amorphous In-Ga-Zn oxide (In:Ga:Zn = 1:1:2), O atom (bonded to 1 In and 2 Zn; 3.04 Å from the defect) at interstitial H (charge +1; as a hydroxyl; nearest metals Ga at 2.5 Å, In at 2.6 Å, In at 2.7 Å, Ga at 2.9 Å and Zn at 3.0 Å); r2SCAN meta-GGA (remark: such values missed their lab check; a learned potential made the glass); C_Q(¹⁷O) 5.08 MHz; asymmetry parameter of the nuclear quadrupole interaction 0.40
anatase TiO2 in I41/amd, N on O's site next to N on O's site, charge -1, spin 1/2, about C1 symmetry, nucleus: N with 3 Ti at 1.87 to 1.92 Å, part of the defect, 2.7 Å from the atom with the most spin; PBEsol on HSE06 geometries (remark: this charge is never the stable one); isotropic part of the nitrogen-14 hyperfine tensor 7.64 MHz; ¹⁴N dipolar HFCC A_dip (A∥ = A_iso + 2A_dip) 6.91 MHz; quadrupolar coupling constant CQ for nitrogen-14 2.27 MHz; spin-up minus spin-down electron count in the atom's Voronoi cell 0.153 electrons
hexagonal GaN, manganese–silicon complex (Mn_Ga–Si_Ga), charge +1, spin 2, about Cs symmetry, nucleus: Si with 4 N at 1.75 to 1.79 Å, part of the defect, 3.2 Å from the atom with the most spin; r2SCAN on HSE06 geometries; spin-up minus spin-down electron count in the atom's Voronoi cell 0.010 electrons
outward hopping of atomic F at the Mo(100) facet, 1.3 F atoms/nm², from its most stable site up to 2.15 Å deep to that on the surface; RPBE on rescaled rev-vdW-DF2 geometries (remark: not checked against measurements); effective barrier for the overall process, ZPE not included 0.25 eV
bixbyite In2O3 in Ia-3, No. 206, gold incorporated on the indium sublattice, charge +1, spin 1/2, on the In site with 6 O at a mean 2.18 Å, about Ci symmetry; HSE06 hybrid DFT (remark: this charge is never the stable one); sum of Au atomic spin populations 0.38 electrons; sum of In atomic spin populations 0.00 electrons; sum of O atomic spin populations 0.62 electrons
AlN in F-43m, No. 216, in shear on (111) along [-1-12], other stresses relaxed; r2SCAN meta-GGA; separation of the aluminum–nitrogen neighbours most extended by the load when sheared to 17.5% strain 1.915 Å
a-Al2O3 on a-In3GaZn2O8, In atom (bonded to 4 O at 2.06 to 2.35 Å and 1 C at 2.17 Å; bonded to the added C; 0.8 Å into the amorphous In3GaZn2O8 from the interface) at C on O's site with added H (charge +5; 0.7 Å into the amorphous In3GaZn2O8 from the interface) in a stack; HSE06 hybrid DFT (remark: one small model of the interface; includes a wider rearrangement of the stack; an unsure alignment; atoms move off their sites); ground-state IAO charge of In 1.15 e
AuAl2 in Fm-3m, No. 225, free-standing [110] nanowire (d = 1.16 nm), 25 atoms per repeat, as Al16Au9; r2SCAN meta-GGA (remark: this method missed its lab check on elements' work functions); work function 4.29 eV
V(110)/w-GaN(0001)/V(110) capacitor in short circuit, 8 cation planes thick, bcc V strained to fit the film, single domain; spin-polarized r2SCAN+rVV10 on geometries relaxed without spin (remark: the same calculation in r2SCAN+rVV10 missed its lab check; an interface reacted; a band edge is near the Fermi level in r2SCAN+rVV10, so carriers may spill into the film; includes any change in the interface's bonding); ΔΦB for electrons (P away from electrode − P toward electrode) -1.19 eV
amorphous In-Zn mixed oxide with a molar In-to-Zn ratio of 1:1, O atom (bonded to 3 In and 1 Zn; to 2 In and 1 Zn without the defect; 3.60 Å from the defect) at an O vacancy with one H 2.3 Å away (charge -1; as H on metal; the missing O was bonded to 1 In and 3 Zn; the metals nearest to the vacant site are In at 1.9 Å, Zn at 2.0 Å, Zn at 2.2 Å, Zn at 2.2 Å and In at 3.0 Å); HSE06 on r2SCAN geometries (remark: such values missed their lab check; a learned potential made the glass; it may ionize in a larger cell; metals trap two of the electrons, and in HSE06 such forms are almost never as stable as charge +1); C_Q(¹⁷O) 2.74 MHz
La interstitial in a-Ta4N5, relaxed from the largest voids, mean over sites; PBEsol on r2SCAN geometries (remark: the same calculation in r2SCAN missed its lab check; a learned potential made the glass; other atoms move most in some hops; an estimate, as the glass settled further at some sites; single hops understate the barrier to diffusion); saddle-point energy of the lowest-barrier hop relative to bulk La 0.82 eV
amorphous indium gallium zinc oxide with an atomic ratio of In:Ga:Zn = 4:1:1, In atom (neighbours O at 2.02, 2.04, 2.16 and 2.38 Å; H at 1.78 Å; nearest metal Zn at 3.11 Å; 1.78 Å from the defect) at an O vacancy holding two H (charge 0; as two H on metals; the missing O was bonded to 3 In; nearest metals In at 2.1 Å, In at 2.2 Å, In at 2.2 Å, In at 3.0 Å and In at 3.4 Å); LAK ΔSCF on r2SCAN geometries (remark: not checked against measurements; a learned potential made the glass); ΔEB(In 3d) with respect to the pristine-film In average -0.14 eV
monoclinic HfO2 (P21/c) alloyed with Sr and W at 6.25% and 6.25% of the metal sites, respectively, stress-free, one quasi-random Hf28Sr2W2O64 cell; DFT (PBEsol); mean static dielectric constant at fixed strain 20.3; lowest principal static κ at fixed strain 16.5; intermediate principal static κ at fixed strain 21.3; highest principal component of the static clamped-strain permittivity 23.0
clean Rh(111) surface, band of the antisymmetric Ti-Cl stretch of Cl bonded to Rh and Ti (one mode per cell) at the reacting site after the step TiCl4 → TiCl3* + Cl*, 1.0 nm² cell; rev-vdW-DF2 (remark: not checked against measurements; the product may have lower forms); IR band intensity per simulation cell (electric field along the surface normal) 0.4 km/mol
MoSi2 in I4/mmm, No. 139, cleavage along a (001) plane decorated with C interstitials, C11b structure, 2.44 C per nm² or 1 per 4 primitive cells of the plane, neutral cell, cut between atomic planes 1.33 Å apart, with Si outermost on both sides; r2SCAN meta-GGA; rigid decohesion energy at an opening of 2.2 Å 3.613 J m-2; unrelaxed cleavage energy at full separation 3.895 J m-2
gas-phase ion-pair formation e⁻ + PhNMe2 → Ph⁻ + NMe2⁺ (rearranged) + e⁻, parent molecule: N,N-dimethylaniline; CCSD(T)//ωB97X-D3(BJ) (remark: not checked against measurements); thermodynamic threshold energy at 0 K 8.62 eV
bilayer of GaSe-type Ga2SeTe (Se-Ga-Ga-Te from the bottom) midway between AbbA BccB and AbbA CaaC stacking, sites lettered from the bottom, anions in capitals; HSE06-D3(BJ) on r2SCAN+rVV10 geometries (remark: not checked against measurements; sensitive to the layer spacing, which this method didn't relax); ΔE_stack w.r.t. AbbA BccB 29.95 meV per unit cell
first activated complex formed when an aqueous HF2⁻ ion breaks the silicon–oxygen bond of the SiO2 model compound Si(OSiH3)F2-OSiH3, 6 further explicit waters, etchant at 1 mol/L, associative path; at this point: Si-F forms; ωB97M-V/SMD//B3LYP-D4; Wiberg bond index (WBI) for the Si-O bond to the departing group 0.76; intrinsic atomic orbital (IAO) charge on the Si center 2.03 e; leaving O atom charge (IAO) -1.01 e; WBI(Si–F, forming) 0.14
SiH3I on the Si-terminated (110) surface of Mo5Si3; optB88-vdW//rev-vdW-DF2 (remark: the same calculation in rev-vdW-DF2 missed its lab check on binding energies; some starts fell apart, so it may be short-lived); adsorption Gibbs free energy ΔG_ads(T, p) at T = 200 °C and p = 10 Pa, harmonic approximation -0.06 eV; adsorption Gibbs free energy ΔG_ads(T, p) at T = 300 °C and p = 10 Pa, harmonic approximation 0.20 eV; adsorption Gibbs free energy ΔG_ads(T, p) at T = 400 °C and p = 10 Pa, harmonic approximation 0.45 eV
the reaction Cu(Cp)* + O* → Cu(cyclo[CCHCHCHCH])* + OH* on Cu(111); optB88-vdW//rev-vdW-DF2 (remark: this method puts whole depositions too far uphill; an adsorbate's ring lies on the surface, and has nearly left its metal); reaction energy with each species adsorbed separately 0.24 eV
zinc-blende GaAs in F-43m, No. 216, oxygen–hydrogen complex (O_As–H_i), charge 0, C3v symmetry, local vibrational mode: the 3rd highest of 4, shared by the defect's O and H, 2-fold degenerate; r2SCAN meta-GGA (remark: the cell may be too small); fractional contribution of the defect's oxygen atom to the kinetic energy of the mode 0.70; fractional contribution of the defect's hydrogen atom to the kinetic energy of the mode 0.20; kinetic energy fraction of the mode localised on the largest contributor of the 3 Ga neighbours at 2.00 Å from the defect O 0.02; fraction of the mode's kinetic energy on a Ga atom 2.00 Å from the defect's O atom (2nd largest fraction among 3 such atoms) 0.02; fraction of the mode's kinetic energy on a Ga atom 2.00 Å from the defect's O atom (3rd largest fraction among 3 such atoms) 0.02
h-BN in P63/mmc, No. 194, aluminum–boron complex (Al_B–B_N), at the measured lattice, charge +1, spin 1/2, about Cs symmetry, nucleus: Al with 3 N at 1.77 to 1.99 Å, part of the defect, 2.19 Å from the atom with the most spin; PBEsol on HSE06 geometries (remark: the sign means little, as η is near 1); aluminum-27 nuclear quadrupole coupling eQV_zz/h 14.8 MHz
ZrSiO4 in I41/amd, No. 141, phosphorus–hydrogen complex (P_Si–H_i), charge -1, spin 1/2, about C1 symmetry; PBEsol on HSE06 geometries (remark: this charge is never the stable one); sum of H atomic spin populations 0.00 electrons; sum of O atomic spin populations 0.20 electrons; sum of P atomic spin populations 0.01 electrons; sum of Si atomic spin populations 0.02 electrons; sum of Zr atomic spin populations 0.76 electrons
protolytic elimination of HCl from Nb(OH)3Cl2 + H2O to form Nb(OH)4Cl in the gas phase; PBE0-D3(BJ)//ωB97X-D3(BJ) (remark: the same calculation in ωB97M-V missed its lab check on transition metals' reaction enthalpies); ΔH_rxn at 298 K 16.0 kJ mol⁻¹
amorphous Ga-Zn oxide (Ga:Zn = 5:1), O atom (bonded to 2 Ga and 1 Zn; 2.80 Å from the defect) at an O vacancy (charge +2; the missing O was bonded to 2 Ga and 1 Zn; nearest metals Ga at 1.6 Å, Ga at 2.4 Å, Zn at 2.8 Å, Ga at 3.4 Å and Ga at 3.6 Å); LAK on r2SCAN geometries (remark: such values missed their lab check; a learned potential made the glass); C_Q(¹⁷O) 5.54 MHz
beta-Si3N4, silicon–titanium complex (Si_N–Ti_Si), charge +3, spin 1, on the N site with 3 Si at a mean 1.74 Å, about Cs symmetry, nucleus: Si with 4 N at 1.72 to 1.78 Å, 3.99 Å from the atom with the most spin, mean of 2 alike; HSE06 hybrid DFT (remark: the isotropic part lacks core polarization); smallest-magnitude principal value of the ²⁹Si hyperfine tensor -4.39 MHz; ²⁹Si principal hyperfine coupling constant (intermediate in magnitude) -4.55 MHz; silicon-29 hyperfine interaction along the principal axis of strongest coupling -5.91 MHz
amorphous SiO2 of low density, reaction Si-O + HCl → Si-Cl + H-O of one molecule with one Si-O bond, at one 1.62 Å bond picked as typical, with the attacked Si bonded to 4 O, and the leaving O to 2 Si at an angle of 123° to the bond; r2SCAN+rVV10 (remark: the glass is a bond-switching model); ZPVE contribution to the reactant-complex energy (w.r.t. the infinitely separated molecule and glass) 0.04 eV; ZPE(products) − ZPE(free reactant molecule) − ZPE(empty glass) 0.14 eV
additional Cl atom in a-Ti35Al15N50, in one cell, at the highest saddle of the easiest endless path, with nearby atoms Al 2.14, Ti 2.32, Ti 2.36, Ti 2.63 Å away, without zero-point energy; PBEsol on rescaled r2SCAN geometries (remark: not checked against measurements; the glass itself settled at a saddle, which makes this unsure; a cell of the glass isn't fully settled; the settled glass's own saddles weren't calculated, which makes the barrier unsure; one hop may have a higher saddle; an unconverged hop may be higher; for H in metallic glasses such barriers are mostly above the measured ones; a learned potential made the glass); permeation activation energy (per atom, referenced to gas-phase Cl2) 1.77 eV
θ-Al2O3 in C2/m, No. 12, hafnium–hafnium complex (Hf_Al–Hf_Al), in its lowest form at each charge; HSE06 hybrid DFT (remark: not checked against measurements); (+/0) donor level above the valence band 5.22 eV; rate of change with pressure of ET − EV for the (+1/0) level -8 meV/GPa; pressure coefficient of EC − ε(+1/0) 53 meV/GPa
AlCpCl2* dissociating to AlCpCl* + Cl* on the mixed Al/Ru termination of RuAl(110); rev-vdW-DF2; stretched Al-Cl bond length in the TS geometry (bond breaking) 2.61 Å; absolute value of the transition-state imaginary frequency, frozen slab 89 cm-1; net charge on the adsorbate at the saddle point (Bader partitioning) -0.41 e; zero-point vibrational energy correction to the forward reaction barrier -0.02 eV
CdS in F-43m, No. 216, in tension along [100], other stresses relaxed; r2SCAN meta-GGA; deformation energy ΔE at 1% strain in tension 0.2 meV/atom; deformation energy ΔE at 2.5% strain in tension 1.4 meV/atom; deformation energy ΔE at 5% strain in tension 5.8 meV/atom; deformation energy ΔE at 7.5% strain in tension 13.6 meV/atom; deformation energy ΔE at 10% strain in tension 25.2 meV/atom; deformation energy ΔE at 12.5% strain in tension 40.9 meV/atom
HfZrO4 in Pc, No. 7, fluorine–tungsten complex (F_O–W_Hf), polar orthorhombic phase, Hf and Zr in alternate (001) planes, charge 0, spin 3/2, on the O site with 2 Hf and 1 Zr at a mean 2.11 Å, about C1 symmetry, nucleus: O with 2 Zr at 2.01 to 2.14 Å and 1 W at 2.06 Å, 2.06 Å from the atom with the most spin; DD-PBE0 on HSE06 geometries (remark: the sign means little, as η is near 1); ¹⁷O quadrupolar coupling constant CQ -2.12 MHz